{"compound": "monoclinic titanium orthosilicate", "space_group": "C2", "method": "rigid-ion Morse (force field)", "V/N [Å³/atom]": 20.0}
{"compound": "orthorhombic MgCaAsI", "space_group": "Pmm2", "method": "GGA-PBE", "εs": 9.7}
{"compound": "tetragonal PtFe2Ru", "space_group": "P4/mmm", "method": "GGA-PBEsol", "N(E) within ~0.4 eV of EF [states/eV per atom]": 1.045, "largest on-site spin moment [μ_B]": 2.509}
{"compound": "InB2N2Sb", "space_group": "P3m1", "method": "rev-vdW-DF2", "V/N [Å³/atom]": 12.2}
{"compound": "monoclinic SnAl2Ga2O8", "space_group": "C2/m", "method": "r²SCAN+D3(BJ)", "V/N [Å³/atom]": 11.0}
{"compound": "monoclinic ordered Si0.5Ge2.5N4", "space_group": "Pm", "system": "[010] axis strained uniaxially by -0.5%", "method": "GGA-PBEsol", "a-axis lattice constant [angstrom]": 7.977, "unit-cell parameter b [angstrom]": 3.037, "lattice parameter c [angstrom]": 7.991, "density [g cm⁻³]": 4.979, "average nearest-neighbor distance [angstrom]": 1.804, "shortest Ge–neighbor distance in the first coordination shell [angstrom]": 1.818}
{"compound": "monoclinic In2Cu2SeS3", "space_group": "C2", "method": "GGA-PBEsol", "G_VRH [GPa]": 25.59, "Young's modulus (Voigt–Reuss–Hill average) [GPa]": 68.69, "Hill-averaged Poisson ratio": 0.342, "longitudinal wave velocity of the polycrystalline aggregate [km/s]": 4.561, "polycrystalline shear wave velocity [km/s]": 2.234, "Debye temperature ΘD from the average sound velocity [K]": 268.5}
{"compound": "monoclinic ordered In0.5Ga1.5O3", "space_group": "Cm", "system": "biaxially strained by -2.4% in the (100) plane", "method": "CHGNet 0.3.0 (machine-learned potential)", "strain energy Es [meV per atom]": 5.232, "avg. in-plane stress (+ = tension) [GPa]": -2.733}